With r²SCAN on PBEsol geometries, we obtain for randomly placed Hf atoms on Ta sites in Ta (space group Im-3m, cubic) (concentration of 12.0 per 100 host sites) a DOS at EF of 1.3 states/(eV atom). Calculations on a surface O atom (bonded to H and Si, and to Fe of the adsorbate; 0.1 Å above the adsorbate-free surface's top heavy atom) beside the adsorbed product of the step O-Fe(C5H5)* + H2S → O-Fe(SH)* + CpH (earlier: FeCp2 binds at O-H and loses Cp as CpH) on α-cristobalite SiO2(101) with 4.9 single silanols per nm² (coverage 0.61 per nm²) with HSE06 ΔSCF on r²SCAN+rVV10 geometries (remark: its lab check passed, but had no case like this; the product may have lower forms) yield an O 1s binding energy (referenced to the vacuum level of the adsorbate-free surface, calibrated to one measured line) of 540.16 eV and a XPS chemical shift of O 1s from the substrate component of 2.21 eV.